| Compound | Space group | System | Theory | Remark | Result |
|---|---|---|---|---|---|
| MnGa2S4 (manganese thiogallate) | P-42m, #111 | - | DFT-r2SCAN | - | mean phonon frequency (Mn) 167 cm-1; mean phonon frequency (Ga) 180 cm-1; mean phonon frequency (S) 260 cm-1 |
| As2S3 | C2/m | holes | r2SCAN with spin–orbit coupling | The undoped crystal's own electrons and holes change the coefficient by 10 μV/K or more up to 10¹⁹ per cm³ at 900 K, and the second set's often at heavier doping and lower temperature too. Those values hang on the gap, and on giving electrons and holes the same relaxation time. r2SCAN usually makes a gap too narrow. HSE06 gives these bands a gap of 1.42 eV | Seebeck coefficient at 600 K (doping 1e+18 per cm³) 694 μV/K; Seebeck coefficient at 600 K (doping 1e+19 per cm³) 497 μV/K; Seebeck coefficient at 600 K (doping 1e+20 per cm³) 302 μV/K; Seebeck coefficient at 600 K (doping 1e+21 per cm³) 121 μV/K |
| GaSe | C2/m | at 300 K | r2SCAN+rVV10 | - | frequency below which heat is carried (50%) 42 cm-1; frequency below which heat is carried (90%) 95 cm-1 |
| PrB3O6 (praseodymium metaborate) | C2/c, #15 | - | DFT-r2SCAN | - | rms displacement at 298 K (Pr, a) 0.066 Å; rms displacement at 298 K (Pr, b) 0.065 Å; rms displacement at 298 K (Pr, c) 0.070 Å; rms displacement at 298 K (B, a) 0.073 Å; rms displacement at 298 K (B, b) 0.068 Å; rms displacement at 298 K (B, c) 0.080 Å |
| NbO12P3Zr | R3c, #161 | - | DFT-r2SCAN | - | mean phonon frequency (Zr) 239 cm-1; mean phonon frequency (Nb) 268 cm-1; mean phonon frequency (P) 652 cm-1; mean phonon frequency (O) 503 cm-1 |
| SrAl12O19 (strontium hexaaluminate) | P63mc, #186 | - | DFT-r2SCAN | - | elastic constant (C11) 439 GPa; elastic constant (C12) 164 GPa; elastic constant (C13) 98.0 GPa; elastic constant (C33) 309 GPa; elastic constant (C44) 112 GPa |
| Y2BeO4 | Pnma | at 300 K | DFT-r2SCAN | - | frequency below which heat is carried in 100 nm grains (50%) 101 cm-1; frequency below which heat is carried in 100 nm grains (90%) 312 cm-1 |
| AgScSe2 | P-3m1, #164 | positive charge carriers (holes) | HSE06 with spin–orbit coupling | - | Seebeck coefficient at 300 K (doping 1e+18 per cm³) 347 μV/K; Seebeck coefficient at 300 K (doping 1e+19 per cm³) 165 μV/K; Seebeck coefficient at 300 K (doping 1e+20 per cm³) 59 μV/K; Seebeck coefficient at 300 K (doping 1e+21 per cm³) 68 μV/K |
| BiRhO3 | Pnma | - | HSE06 with spin–orbit coupling | - | undoped conductivity over relaxation time (900 K) 0.00064 ×10¹⁸ per Ω m s |
| O7STe2 | Pmn21, #31 | positive charge carriers (holes) | HSE06 with spin–orbit coupling | - | Seebeck coefficient at 300 K (doping 1e+18 per cm³) 598 μV/K; Seebeck coefficient at 300 K (doping 1e+19 per cm³) 401 μV/K; Seebeck coefficient at 300 K (doping 1e+20 per cm³) 216 μV/K; Seebeck coefficient at 300 K (doping 1e+21 per cm³) 79 μV/K |
| Ba2CaGa2P4 | C2/m, #12 | 300 K | r2SCAN+rVV10 | - | frequency below which heat is carried in 100 nm grains (50%) 59 cm-1; frequency below which heat is carried in 100 nm grains (90%) 166 cm-1 |
| CaAl2S4 (calcium thioaluminate) | Pnma, #62 | 300 K | DFT-r2SCAN | - | frequency below which heat is carried in 100 nm grains (50%) 69 cm-1; frequency below which heat is carried in 100 nm grains (90%) 203 cm-1 |